Relaxed structures from a DFT study of these cases:
- tetrakis(dimethylamido)hafnium adsorbed on a full inhibitor layer of benzoic acid (bound by PhCOOH + OH* → C7H5O2* + H2O; 5.0 per nm²) on amorphous HfO2 with 6.7 OH per nm²
- the reaction Hf(NMe2)4 → HfC8H24N4(H)* (in which the surface's O-H bond parts, with what it took from the surface in brackets; Hf(NMe2)4 = tetrakis(dimethylamido)hafnium) at a full inhibitor layer of benzoic acid (bound by PhCOOH + OH* → C7H5O2* + H2O; 5.0 per nm²) on amorphous HfO2 with 6.7 OH per nm²
- the reaction [C7H5O2]* + Hf(NMe2)4 → NMe2* + [C7H5O2]Hf(NMe2)3* (Hf(NMe2)4 = tetrakis(dimethylamido)hafnium) at a full inhibitor layer of benzoic acid (bound by PhCOOH + OH* → C7H5O2* + H2O; 5.0 per nm²) on amorphous HfO2 with 6.7 OH per nm²
- the reaction O-H* + Hf(NMe2)4 → O-Hf(NMe2)3* + HNMe2 (Hf(NMe2)4 = tetrakis(dimethylamido)hafnium) at a full inhibitor layer of benzoic acid (bound by PhCOOH + OH* → C7H5O2* + H2O; 5.0 per nm²) on amorphous HfO2 with 6.7 OH per nm²
- tetrakis(dimethylamido)hafnium adsorbed on a full inhibitor layer of benzoic acid (bound by PhCOOH + OH* → C7H5O2* + H2O; 5.0 per nm²), less one molecule per cell, on amorphous HfO2 with 6.7 OH per nm²
- the reaction Hf(NMe2)4 → HfC8H24N4(H)* (in which the surface's O-H bond parts, with what it took from the surface in brackets; Hf(NMe2)4 = tetrakis(dimethylamido)hafnium) at a full inhibitor layer of benzoic acid (bound by PhCOOH + OH* → C7H5O2* + H2O; 5.0 per nm²), less one molecule per cell, on amorphous HfO2 with 6.7 OH per nm²
- the reaction O-H* + Hf(NMe2)4 → O-Hf(NMe2)3* + HNMe2 (Hf(NMe2)4 = tetrakis(dimethylamido)hafnium) at a full inhibitor layer of benzoic acid (bound by PhCOOH + OH* → C7H5O2* + H2O; 5.0 per nm²), less one molecule per cell, on amorphous HfO2 with 6.7 OH per nm²
- the reaction [C7H5O2]* + Hf(NMe2)4 → NMe2* + [C7H5O2]Hf(NMe2)3* (Hf(NMe2)4 = tetrakis(dimethylamido)hafnium) at a full inhibitor layer of benzoic acid (bound by PhCOOH + OH* → C7H5O2* + H2O; 5.0 per nm²), less one molecule per cell, on amorphous HfO2 with 6.7 OH per nm²

They can include metastable forms and reference structures, such as a clean host or a free molecule. Learned potentials proposed many of the starting structures, and made any amorphous part.

A slab (C50H62Hf29N4O69), relaxed in r2SCAN+rVV10 with the first 49 atoms held:
214
Lattice="11.0452 0 0 -0.3012 10.8186 0 0 0 37.5" pbc="T T F"
H 3.936 6.808 6
O 4.147 7.473 6.655
H 0.503 1.544 7.021
H 2.618 3.776 7.005
O 1.034 0.885 7.479
O 1.971 3.436 7.627
H 6.892 8.544 7.691
O 1.544 9.102 7.87
O 9.528 8.735 8.066
Hf 3.057 7.979 8.209
H 4.377 10.627 8.22
O 2.018 6.307 8.3
O 4.565 9.685 8.312
O 6.901 8.257 8.61
Hf -0.088 9.996 8.559
O 10.165 4.413 8.75
Hf 2.333 1.742 8.914
O 4.261 1.958 8.916
Hf 1.026 4.792 8.981
H 6.879 6.044 8.958
O 9.872 0.572 9.287
O 6.962 5.309 9.578
O 7.571 2.533 9.751
Hf 8.725 8.243 9.782
O 1.72 0.124 9.932
Hf 5.617 9.168 10.042
O 1.548 3.061 10.13
Hf 8.717 4.309 10.109
O 3.958 7.954 10.117
Hf 5.618 2.347 10.356
O 9.403 6.454 10.39
O 10.53 9.066 10.431
O 5.564 0.263 10.567
Hf 8.797 1.012 10.78
O 7.66 9.826 10.836
O 0.983 5.385 10.872
O 5.046 4.194 10.951
O 6.887 7.56 10.973
O 9.74 2.813 11.216
Hf 6.206 5.764 11.69
O 1.466 8.172 11.661
Hf 0.733 10.249 11.7
Hf -0.152 6.857 11.828
Hf 0.517 3.438 11.92
O 7.726 4.499 11.956
O 4.279 2.079 12.061
O 6.846 1.814 12.203
Hf 3.387 7.977 12.179
O 5.192 9.052 12.168
O 10.017 0.154 12.215
O 1.031 1.489 12.36
O 4.15 6.118 12.382
O 2.858 10.197 12.593
Hf 5.193 0.316 12.674
O 10.335 5.025 12.656
O 9.378 8.107 12.718
Hf 4.027 3.946 12.758
Hf 7.35 8.703 12.771
O 2.079 4.001 13.185
O 6.758 6.876 13.457
Hf 7.491 3.206 13.575
O 5.763 4.302 13.614
O 6.619 10.46 13.606
O 0.483 9.885 13.703
O 0.374 6.918 13.899
Hf 10.773 1.021 13.954
O 8.845 1.689 14.143
O -0.079 3.097 14.239
O 3.02 8.134 14.246
O 4.387 0.452 14.636
O 8.279 4.806 14.623
Hf 10.306 5.161 14.687
Hf 10.121 8.58 14.669
Hf 2.317 10.157 14.662
O 7.961 8.751 14.8
O 3.773 3.185 14.978
O 1.609 1.12 15.06
O 6.624 2.004 15.091
Hf 1.766 3.188 15.138
Hf 7.968 0.221 15.213
H 5.417 5.224 15.163
O 9.639 10.517 15.324
Hf 7.483 6.629 15.372
Hf 1.892 7.024 15.473
O 1.158 5.083 15.585
O 9.522 6.859 15.595
O 5.601 5.844 15.908
O 0.813 8.593 15.899
Hf 4.918 1.925 15.998
O 2.982 9.847 16.682
O 9.905 4.473 16.8
O 3.109 6.489 16.922
O 6.54 0.244 17.017
O 7.097 7.953 17.007
H 6.493 3.801 17.078
O 8.502 1.208 17.185
O 1.433 2.747 17.221
O 5.569 3.538 17.227
O 7.904 5.388 17.264
O 3.861 0.975 17.588
C 9.075 5.001 17.583
C 7.424 0.879 17.735
Hf 4.53 5.452 17.721
C 3.07 10.614 17.673
O 3.161 3.863 18.002
H 8.923 9.194 17.992
H 1.498 8.497 18.099
C 2.135 3.146 18.187
C 6.661 7.782 18.175
O 5.641 7.094 18.445
H 0.538 5.147 18.469
H 10.904 1.95 18.963
C 9.511 5.231 18.991
C 1.748 9.005 19.018
C 8.566 9.124 19.013
C 2.564 10.136 18.975
C 7.177 1.189 19.148
H 8.681 2.715 19.192
C 10.874 5.268 19.28
C 7.391 8.425 19.286
H 5.362 10.516 19.385
C 1.748 2.767 19.56
O 3.54 6.11 19.713
C 0.507 2.18 19.802
C 7.952 2.165 19.773
O 5.319 4.838 19.77
H 7.524 5.419 19.784
H 10.171 10.28 19.831
C 6.239 0.468 19.877
C 8.582 5.449 20.01
C 9.267 9.725 20.045
H 3.765 0.894 20.098
C 3.156 0.007 20.151
C 1.224 8.585 20.229
H 0.554 7.739 20.251
H 3.605 3.399 20.401
C 4.432 5.518 20.378
C 2.609 3.043 20.621
C 0.261 5.473 20.582
C 6.935 8.304 20.599
H 1.323 5.496 20.786
H 6.017 7.76 20.792
C 0.117 1.927 21.109
C 7.785 2.415 21.124
C 6.092 0.709 21.234
H 10.196 1.48 21.302
C 9.019 5.661 21.311
C 1.54 9.255 21.403
C 8.814 9.598 21.353
C 2.364 10.375 21.364
H 8.386 3.179 21.602
C 10.38 5.659 21.602
C 7.653 8.882 21.633
H 5.39 0.12 21.808
C 6.86 1.68 21.858
C 2.207 2.815 21.926
C 4.427 5.551 21.863
H 6.155 4.306 22.004
H 2.697 6.802 21.986
H 8.292 5.826 22.099
C 0.95 2.271 22.169
H 9.375 10.057 22.159
H 2.895 0.097 22.273
H 1.125 8.916 22.349
C 5.39 4.827 22.566
H 10.721 5.81 22.621
C 3.421 6.227 22.551
H 2.874 3.054 22.747
H 7.309 8.797 22.659
H 6.741 1.856 22.923
H 4.413 9.403 23.05
H 0.627 2.091 23.188
H 4.549 1.126 23.621
H 9.771 8.245 23.72
H 9.07 0.929 23.764
C 3.358 6.146 23.935
C 5.333 4.76 23.951
H 8.842 2.646 24.1
C 4.649 9.279 24.116
H 5.276 8.387 24.197
H 7.663 6.941 24.318
H 6.079 4.192 24.498
H 2.567 6.657 24.471
C 4.772 0.799 24.647
C 9.138 1.687 24.556
C 4.31 5.409 24.636
H 3.699 9.061 24.63
H 10.089 9.755 24.593
C 9.675 8.748 24.695
N 5.307 10.436 24.689
H 10.198 1.777 24.841
H 3.805 0.624 25.146
N 8.301 8.798 25.138
H 5.262 1.636 25.154
C 7.742 7.467 25.283
H 10.308 8.198 25.409
N 8.309 1.339 25.69
H 4.255 5.342 25.717
H 6.735 7.506 25.715
Hf 7.081 10.344 25.689
H 8.354 6.842 25.952
H 7.954 3.323 26.333
C 8.341 2.362 26.71
H 9.365 2.551 27.068
H 4.506 10.561 27.478
H 7.734 2.064 27.567
N 6.529 10.034 27.617
H 8.477 9.404 28.103
C 5.231 10.228 28.223
C 7.504 9.559 28.579
H 4.849 9.299 28.675
H 5.567 0.163 29.024
H 7.201 8.602 29.031
H 7.646 10.277 29.401

A slab (C50H62Hf29N4O69), relaxed in r2SCAN+rVV10 with the first 49 atoms held:
214
Lattice="11.0452 0 0 -0.3012 10.8186 0 0 0 37.5" pbc="T T F"
H 3.936 6.808 6
O 4.147 7.473 6.655
H 0.503 1.544 7.021
H 2.618 3.776 7.005
O 1.034 0.885 7.479
O 1.971 3.436 7.627
H 6.892 8.544 7.691
O 1.544 9.102 7.87
O 9.528 8.735 8.066
Hf 3.057 7.979 8.209
H 4.377 10.627 8.22
O 2.018 6.307 8.3
O 4.565 9.685 8.312
O 6.901 8.257 8.61
Hf -0.088 9.996 8.559
O 10.165 4.413 8.75
Hf 2.333 1.742 8.914
O 4.261 1.958 8.916
Hf 1.026 4.792 8.981
H 6.879 6.044 8.958
O 9.872 0.572 9.287
O 6.962 5.309 9.578
O 7.571 2.533 9.751
Hf 8.725 8.243 9.782
O 1.72 0.124 9.932
Hf 5.617 9.168 10.042
O 1.548 3.061 10.13
Hf 8.717 4.309 10.109
O 3.958 7.954 10.117
Hf 5.618 2.347 10.356
O 9.403 6.454 10.39
O 10.53 9.066 10.431
O 5.564 0.263 10.567
Hf 8.797 1.012 10.78
O 7.66 9.826 10.836
O 0.983 5.385 10.872
O 5.046 4.194 10.951
O 6.887 7.56 10.973
O 9.74 2.813 11.216
Hf 6.206 5.764 11.69
O 1.466 8.172 11.661
Hf 0.733 10.249 11.7
Hf -0.152 6.857 11.828
Hf 0.517 3.438 11.92
O 7.726 4.499 11.956
O 4.279 2.079 12.061
O 6.846 1.814 12.203
Hf 3.387 7.977 12.179
O 5.192 9.052 12.168
O 10.014 0.154 12.217
O 1.03 1.487 12.359
O 4.15 6.118 12.384
O 10.334 5.025 12.647
O 2.857 10.198 12.592
Hf 5.189 0.314 12.673
O 9.376 8.107 12.724
Hf 4.026 3.946 12.759
Hf 7.348 8.701 12.774
O 2.079 4.003 13.183
O 6.756 6.875 13.458
Hf 7.489 3.207 13.575
O 5.762 4.303 13.615
O 6.617 10.459 13.611
O 0.481 9.885 13.705
O 0.377 6.918 13.895
Hf 10.77 1.02 13.953
O 8.844 1.692 14.152
O -0.075 3.098 14.228
O 3.021 8.14 14.247
O 4.383 0.455 14.636
O 8.285 4.816 14.601
Hf 10.312 5.159 14.675
Hf 10.119 8.577 14.675
Hf 2.311 10.158 14.665
O 7.954 8.741 14.809
O 3.77 3.186 14.974
O 1.603 1.121 15.061
O 6.629 2.01 15.106
Hf 1.764 3.188 15.138
Hf 7.964 0.221 15.217
H 5.407 5.26 15.164
O 9.634 10.516 15.324
Hf 7.494 6.619 15.372
Hf 1.896 7.024 15.472
O 1.165 5.086 15.583
O 9.533 6.85 15.601
O 5.61 5.863 15.915
O 0.814 8.592 15.896
Hf 4.912 1.926 15.995
O 2.942 9.89 16.701
O 9.911 4.421 16.753
O 3.131 6.503 16.906
O 6.49 0.201 16.987
H 6.476 3.807 17.081
O 7.224 7.92 17.068
O 8.449 1.154 17.23
O 1.43 2.758 17.221
O 5.552 3.545 17.234
O 7.903 5.31 17.237
C 9.085 4.951 17.542
O 3.842 1.016 17.597
C 7.353 0.821 17.741
Hf 4.534 5.461 17.732
C 3.014 10.672 17.683
O 3.132 3.902 18.021
H 1.324 8.64 18.086
H 8.918 9.33 18.127
C 2.102 3.188 18.195
C 6.762 7.729 18.221
H 0.556 5.323 18.326
O 5.747 7.022 18.459
H 10.813 2.088 18.945
C 9.55 5.217 18.931
C 1.582 9.14 19.009
C 2.454 10.23 18.975
C 7.054 1.119 19.148
C 8.544 9.199 19.136
H 8.45 2.745 19.212
C -0.131 5.381 19.164
C 7.438 8.382 19.363
H 5.333 10.348 19.363
C 1.672 2.854 19.568
O 3.554 6.211 19.656
C 7.741 2.155 19.779
C 0.403 2.32 19.794
O 5.242 4.83 19.835
H 7.582 5.233 19.798
C 6.149 0.34 19.86
C 8.645 5.338 19.986
H 9.986 10.512 20.015
H 3.706 0.954 20.101
C 3.056 0.096 20.151
H 0.298 7.953 20.232
C 1.015 8.759 20.213
C 9.147 9.855 20.199
H 3.525 3.456 20.44
C 0.333 5.616 20.449
C 4.385 5.593 20.38
C 2.514 3.133 20.643
H 1.394 5.748 20.611
C 6.976 8.178 20.663
H 6.121 7.534 20.825
C -0.035 2.134 21.098
C 7.504 2.421 21.116
C 5.951 0.582 21.211
H 10.019 1.738 21.28
C 9.116 5.555 21.274
C 1.351 9.416 21.391
C 2.231 10.491 21.362
C 10.482 5.678 21.509
C 8.683 9.654 21.493
H 8.024 3.24 21.597
C 7.609 8.798 21.727
C 6.614 1.63 21.834
H 2.857 7.279 21.796
H 4.975 10.768 21.773
C 2.068 2.962 21.943
C 4.339 5.736 21.856
H 8.412 5.632 22.096
C 0.783 2.482 22.168
H 5.818 4.23 22.175
H 2.784 0.202 22.274
H 0.904 9.099 22.329
H 9.161 10.161 22.327
C 3.464 6.651 22.439
H 10.852 5.832 22.517
C 5.148 4.93 22.657
H 7.267 8.626 22.741
H 2.72 3.206 22.774
H 6.44 1.828 22.885
H 0.418 2.37 23.183
H 9.749 7.76 23.345
H 9.107 1.994 23.821
C 3.389 6.749 23.822
H 6.404 10.414 23.912
C 5.064 5.024 24.039
H 7.587 6.674 23.975
H 4.979 9.385 24.102
H 2.711 7.462 24.277
C 9.89 7.991 24.41
H 5.197 0.297 24.505
H 10.481 8.909 24.47
C 4.182 5.931 24.622
C 5.536 10.219 24.557
H 0.159 0.632 24.684
H 5.687 4.396 24.665
H 7.654 1.883 24.828
H 10.493 7.178 24.846
C 8.747 1.877 24.855
C 7.824 6.943 25.015
N 8.626 8.145 25.098
H 9.07 2.768 25.415
N 9.224 0.664 25.473
H 8.336 6.077 25.466
H 6.871 7.076 25.537
C 10.664 0.656 25.645
H 4.117 6.004 25.702
N 5.955 9.931 25.915
Hf 7.973 9.794 26.104
H -0.033 1.54 26.201
H 10.681 10.593 26.217
H 4.264 8.778 26.443
C 4.839 9.653 26.786
H 4.137 10.5 26.831
H 5.192 9.451 27.799
H 8.557 7.387 27.988
N 8.385 9.476 28.071
H 8.643 0.716 28.497
C 8.641 8.203 28.709
C 8.517 10.579 29.001
H 9.652 8.163 29.144
H 9.522 10.618 29.449
H 7.932 8.009 29.528
H 7.796 10.503 29.829

A slab (C50H62Hf29N4O69), relaxed in r2SCAN+rVV10 with the first 49 atoms held:
214
Lattice="11.0452 0 0 -0.3012 10.8186 0 0 0 37.5" pbc="T T F"
H 3.936 6.808 6
O 4.147 7.473 6.655
H 0.503 1.544 7.021
H 2.618 3.776 7.005
O 1.034 0.885 7.479
O 1.971 3.436 7.627
H 6.892 8.544 7.691
O 1.544 9.102 7.87
O 9.528 8.735 8.066
Hf 3.057 7.979 8.209
H 4.377 10.627 8.22
O 2.018 6.307 8.3
O 4.565 9.685 8.312
O 6.901 8.257 8.61
Hf -0.088 9.996 8.559
O 10.165 4.413 8.75
Hf 2.333 1.742 8.914
O 4.261 1.958 8.916
Hf 1.026 4.792 8.981
H 6.879 6.044 8.958
O 9.872 0.572 9.287
O 6.962 5.309 9.578
O 7.571 2.533 9.751
Hf 8.725 8.243 9.782
O 1.72 0.124 9.932
Hf 5.617 9.168 10.042
O 1.548 3.061 10.13
Hf 8.717 4.309 10.109
O 3.958 7.954 10.117
Hf 5.618 2.347 10.356
O 9.403 6.454 10.39
O 10.53 9.066 10.431
O 5.564 0.263 10.567
Hf 8.797 1.012 10.78
O 7.66 9.826 10.836
O 0.983 5.385 10.872
O 5.046 4.194 10.951
O 6.887 7.56 10.973
O 9.74 2.813 11.216
Hf 6.206 5.764 11.69
O 1.466 8.172 11.661
Hf 0.733 10.249 11.7
Hf -0.152 6.857 11.828
Hf 0.517 3.438 11.92
O 7.726 4.499 11.956
O 4.279 2.079 12.061
O 6.846 1.814 12.203
Hf 3.387 7.977 12.179
O 5.192 9.052 12.168
O 10.018 0.155 12.214
O 1.031 1.491 12.361
O 4.15 6.118 12.383
O 2.858 10.197 12.593
Hf 5.189 0.315 12.675
O 10.336 5.024 12.658
O 9.379 8.109 12.718
Hf 4.025 3.945 12.76
Hf 7.347 8.703 12.77
O 2.077 4 13.189
O 6.762 6.875 13.458
Hf 7.49 3.208 13.575
O 5.762 4.303 13.614
O 6.615 10.458 13.607
O 0.483 9.887 13.701
O 0.374 6.917 13.896
Hf 10.773 1.023 13.954
O 8.844 1.688 14.142
O -0.08 3.097 14.246
O 3.023 8.135 14.244
O 4.387 0.449 14.64
O 8.28 4.806 14.629
Hf 10.306 5.159 14.69
Hf 10.119 8.582 14.663
Hf 2.311 10.154 14.667
O 7.96 8.75 14.798
O 3.771 3.18 14.978
O 1.606 1.12 15.063
O 6.623 2.007 15.09
Hf 1.766 3.187 15.145
H 5.428 5.238 15.145
Hf 7.968 0.222 15.211
O 9.638 10.517 15.319
Hf 7.49 6.635 15.378
Hf 1.891 7.023 15.465
O 1.155 5.082 15.588
O 9.529 6.862 15.595
O 5.608 5.852 15.897
O 0.823 8.605 15.884
Hf 4.918 1.919 16.001
O 2.967 9.876 16.691
O 9.907 4.491 16.824
O 3.113 6.492 16.901
O 6.518 0.28 17.024
O 7.147 7.975 17.029
H 6.493 3.804 17.067
O 8.506 1.192 17.176
O 1.418 2.744 17.233
O 5.569 3.543 17.22
O 7.9 5.401 17.268
O 3.844 0.998 17.611
C 9.075 5.032 17.596
C 7.415 0.912 17.727
Hf 4.53 5.454 17.705
C 3.032 10.647 17.683
O 3.157 3.869 17.978
H 1.318 8.644 18.011
H 8.919 9.243 18.147
C 2.133 3.154 18.186
C 6.638 7.826 18.168
O 5.62 7.118 18.392
H 0.537 5.127 18.511
H 10.912 1.974 19.012
C 9.508 5.301 19.001
C 1.593 9.091 18.956
C 2.481 10.167 18.966
C 7.166 1.29 19.121
H 8.732 2.751 19.115
C 8.468 9.198 19.133
C 10.868 5.3 19.308
C 7.271 8.508 19.314
H 5.291 10.692 19.401
C 1.767 2.792 19.57
C 7.975 2.26 19.712
O 3.522 6.13 19.669
C 0.527 2.212 19.839
O 5.314 4.88 19.771
H 7.52 5.591 19.76
C 6.188 0.644 19.868
C 8.576 5.599 19.998
H 0.305 7.857 20.125
C 1.031 8.655 20.143
H 9.995 10.37 20.066
H 3.742 0.837 20.158
C 9.074 9.822 20.213
C 2.797 10.792 20.171
H 3.639 3.43 20.378
C 4.429 5.585 20.354
C 2.646 3.075 20.614
C 0.247 5.539 20.608
C 6.696 8.422 20.583
H 5.758 7.894 20.702
H 1.307 5.539 20.826
C 7.802 2.578 21.047
C 6.032 0.954 21.21
C 0.156 1.975 21.154
C 9.004 5.852 21.294
C 1.388 9.245 21.349
H 10.234 1.535 21.367
C 2.28 10.312 21.364
H 8.427 3.339 21.497
C 8.504 9.73 21.476
C 10.36 5.805 21.605
C 7.319 9.024 21.661
H 5.3 0.418 21.803
C 6.834 1.92 21.798
C 4.468 5.754 21.826
C 2.264 2.856 21.928
H 2.787 7.075 21.853
H 6.172 4.488 22.055
H 8.274 6.082 22.064
C 1.01 2.319 22.197
H 0.951 8.884 22.275
H 8.969 10.219 22.326
H 2.539 10.796 22.299
C 3.524 6.561 22.459
C 5.448 5.104 22.575
H 10.694 5.99 22.622
H 6.871 8.965 22.647
H 2.945 3.101 22.736
H 6.706 2.154 22.85
H 0.704 2.146 23.223
H 4.501 1.353 23.649
H 9.052 2.131 23.647
H 4.652 9.642 23.565
C 3.551 6.703 23.839
H 9.157 8.269 23.803
H 10.681 10.323 23.783
H 8.449 3.759 23.969
C 5.472 5.247 23.956
H 2.818 7.333 24.333
C 8.979 2.905 24.421
H 6.229 4.735 24.54
H 10.004 3.244 24.644
C 4.523 6.045 24.589
C 4.983 9.767 24.608
C 4.88 1.305 24.682
C 8.849 8.596 24.808
H 5.707 8.969 24.81
C 10.297 10.496 24.802
N 5.856 0.253 24.86
H 5.314 2.28 24.92
H 10.673 0.75 25.005
H 7.826 8.241 24.966
N 8.934 10.033 24.963
H 4.005 1.156 25.337
H 4.108 9.578 25.252
H 9.493 8.077 25.537
H -0.063 9.981 25.495
Hf 7.736 0.45 25.628
N 8.309 2.403 25.604
H 4.542 6.156 25.668
H 7.707 4.291 26.352
C 8.261 3.39 26.659
H 9.271 3.721 26.949
H 7.773 2.976 27.543
H 5.39 0.317 27.641
N 7.158 10.808 27.586
H 9.188 10.348 27.871
C 6.204 0.018 28.305
C 8.252 10.383 28.435
H 5.654 9.849 28.725
H 8.076 9.379 28.852
H 6.236 0.726 29.148
H 8.695 0.249 29.285

A slab (C43H58Hf29N4O68), relaxed in r2SCAN+rVV10 with the first 49 atoms held:
202
Lattice="11.0452 0 0 -0.3012 10.8186 0 0 0 35" pbc="T T F"
H 3.936 6.808 6
O 4.147 7.473 6.655
H 0.503 1.544 7.021
H 2.618 3.776 7.005
O 1.034 0.885 7.479
O 1.971 3.436 7.627
H 6.892 8.544 7.691
O 1.544 9.102 7.87
O 9.528 8.735 8.066
Hf 3.057 7.979 8.209
H 4.377 10.627 8.22
O 2.018 6.307 8.3
O 4.565 9.685 8.312
O 6.901 8.257 8.61
Hf -0.088 9.996 8.559
O 10.165 4.413 8.75
Hf 2.333 1.742 8.914
O 4.261 1.958 8.916
Hf 1.026 4.792 8.981
H 6.879 6.044 8.958
O 9.872 0.572 9.287
O 6.962 5.309 9.578
O 7.571 2.533 9.751
Hf 8.725 8.243 9.782
O 1.72 0.124 9.932
Hf 5.617 9.168 10.042
O 1.548 3.061 10.13
Hf 8.717 4.309 10.109
O 3.958 7.954 10.117
Hf 5.618 2.347 10.356
O 9.403 6.454 10.389
O 10.53 9.066 10.431
O 5.564 0.263 10.567
Hf 8.797 1.012 10.78
O 7.66 9.826 10.836
O 0.983 5.385 10.872
O 5.046 4.194 10.951
O 6.887 7.56 10.973
O 9.74 2.813 11.216
Hf 6.206 5.764 11.69
O 1.466 8.172 11.661
Hf 0.733 10.249 11.7
Hf -0.152 6.857 11.828
Hf 0.517 3.438 11.92
O 7.726 4.499 11.956
O 4.279 2.079 12.061
O 6.846 1.814 12.203
Hf 3.387 7.977 12.179
O 5.192 9.052 12.168
O 10.024 0.176 12.22
O 1.05 1.499 12.388
O 4.15 6.133 12.379
O 10.326 5.034 12.642
O 2.846 10.205 12.603
Hf 5.171 0.316 12.693
Hf 3.989 3.96 12.694
O 9.378 8.128 12.762
Hf 7.347 8.691 12.788
O 2.038 4.1 13.154
O 6.776 6.877 13.449
O 5.773 4.281 13.505
Hf 7.495 3.184 13.574
O 6.615 10.442 13.637
O 0.474 9.905 13.728
O 0.366 6.914 13.913
Hf 10.761 1.035 13.97
O 8.84 1.705 14.203
O -0.06 3.113 14.205
O 3.001 8.167 14.252
O 8.269 4.813 14.584
O 4.341 0.467 14.65
O 3.795 3.181 14.658
Hf 10.283 5.139 14.673
Hf 10.115 8.56 14.717
Hf 2.298 10.173 14.705
H 5.549 4.989 14.798
O 7.922 8.698 14.9
O 1.566 1.172 15.136
O 6.558 1.968 15.13
Hf 1.823 3.243 15.051
Hf 7.951 0.182 15.256
O 9.616 10.511 15.346
Hf 7.448 6.617 15.4
Hf 1.892 7.025 15.465
O 1.161 5.066 15.617
O 5.624 5.63 15.57
O 9.517 6.827 15.639
Hf 4.814 2.078 15.948
O 0.828 8.597 15.921
O 9.901 4.273 16.683
O 3.243 6.518 16.791
O 2.889 9.969 16.795
O 2.843 3.006 16.972
H 6.485 3.727 17.133
O 6.326 7.319 17.095
O 5.522 3.616 17.225
O 7.93 5.194 17.25
O 6.857 10.15 17.154
O 8.116 1.294 17.25
H 6.318 8.242 17.381
O 4.544 0.76 17.535
H 0.956 1.517 17.476
C 9.135 4.874 17.491
Hf 4.875 5.747 17.474
C 3.409 10.626 17.729
C 7.563 0.335 17.852
H 0.643 5.465 17.906
C 2.691 3.484 18.18
C 0.832 1.859 18.498
O 3.355 4.449 18.587
H 1.502 8.934 18.565
C 9.737 5.326 18.779
C 0.051 5.64 18.797
H 10.228 0.554 18.874
C 1.68 2.836 19.028
C 2.992 10.373 19.122
O 4.482 7.112 19.221
C 7.391 0.363 19.315
C 10.881 1.311 19.289
H 7.248 2.507 19.368
C 1.932 9.503 19.382
O 5.781 5.378 19.52
H 7.195 9.045 19.541
H 4.659 0.996 19.935
H 7.897 5.329 19.871
C 8.958 5.539 19.915
C 0.633 6.169 19.939
H 1.686 6.43 19.932
C 7.248 1.596 19.955
C 5.167 6.381 19.999
C 7.084 9.996 20.051
C 3.851 0.312 20.155
C 1.537 3.236 20.357
C 10.729 1.728 20.605
H 2.211 3.988 20.746
C 1.409 9.43 20.664
H 0.558 8.791 20.858
C 0.538 2.689 21.142
C 9.553 6.024 21.072
C -0.136 6.338 21.085
H 9.944 1.295 21.215
C 7.068 1.634 21.329
H 3.882 8.339 21.255
C 3.338 0.217 21.439
C 5.232 6.693 21.445
C 6.97 10.048 21.434
C 1.954 10.199 21.689
H 6.914 2.585 21.824
H 6.596 5.104 21.897
C 4.485 7.759 21.943
H 8.957 6.18 21.965
H 0.316 6.72 21.992
H 6.997 9.133 22.012
C 7.097 0.455 22.07
H 3.764 0.818 22.234
H 0.417 3.019 22.168
C 6.029 5.935 22.303
H 9.095 3.161 22.721
H 1.523 10.155 22.683
H 1.675 4.867 22.928
H 6.982 0.491 23.148
H 2.927 3.639 23.157
H 3.336 5.367 23.26
C 4.536 8.069 23.294
H -0.022 8.405 23.409
C 2.572 4.619 23.514
H 10.749 1.533 23.677
C 8.999 3.547 23.746
H 8.697 4.594 23.666
C 6.08 6.249 23.653
H 3.957 8.903 23.677
H 1.497 7.665 23.95
C 5.335 7.317 24.15
H 8.179 2.99 24.23
H 6.688 5.656 24.326
H 8.854 7.439 24.256
C 0.492 7.951 24.271
N 10.234 3.43 24.487
C 10.639 2.047 24.644
N 10.818 6.806 24.775
N 2.27 4.608 24.935
H 0.591 8.741 25.034
C 9.451 7.135 25.13
H 9.907 1.473 25.234
H 0.559 1.982 25.159
H 5.373 7.556 25.206
Hf 0.311 4.92 25.333
H 3.807 3.261 25.475
H 4.235 4.971 25.616
H 8.947 6.268 25.581
C 3.411 4.255 25.742
H 9.4 7.952 25.868
H 3.134 4.235 26.798
H 10.511 2.787 27.446
N 0.126 4.777 27.351
H 0.713 6.777 27.617
C 10.74 3.624 28.109
C 0.394 5.914 28.209
H 9.834 3.84 28.697
H 0.467 3.291 28.819
H 10.548 6.212 28.782
H 1.19 5.695 28.936
